Simulation summary

hexagonal Hf4Sn2N3 [No. 187] | r2SCAN meta-GGA | bulk elastic modulus: 149 GPa
hexagonal TaNb2N3 [No. 189] | r2SCAN meta-GGA | bulk elastic modulus: 303 GPa